Compound, Space group, System, Theory, Remark, Result
Ca2AlBiO6(0 1 0) slab, "P2_1/c, no. 14", 5.6-Å-thick slab, LDA, -, EA 4.4 eV
ScCoH3(1 0 0) slab, "Cmcm, no. 63", 3.4-Å-thick slab, PBEsol, -, EA 2.7 eV
Sb3Se2S, "P1, no. 1", -, HSE06+D3(BJ), -, electronic DOS in a window of about ±0.4 eV centered on the Fermi energy 0.067 states/eV per atom
YSO, Cmce, "(110) surface, 7.7 Å film", LDA, doubtful: it includes the strain energy of another functional's geometry, γ_surf 1.4 J m-2
KNa4I5, "Immm, no. 71", "V(I) (q = 0) defect (site 2 of 3), 30-site supercell, all Δμ = 0 relative to the elemental phases", LDA, -, E_form 4.1 eV
Sc6CrTe2, "P-62m, no. 189", "I(Te) defect, 1 of 6 replaced", HSE12s, -, electronic DOS in a window of about ±0.4 eV centered on the Fermi energy 0.663 states/eV per atom
brownmillerite Sr2In2O5, -, -, GW (G0W0@r²SCAN), -, theoretical maximum bandgap in the neighbourhood of the Fermi energy 2.106 eV; theoretical E_LUMO − E_HOMO 2.106 eV
AlN, F-43m, "Co substituting for Al, 1 in 27", PBEsol+U, -, total spin magnetic moment of the cell 2 μ_B; maximum spin magnetic moment on a single atom 1.972 μ_B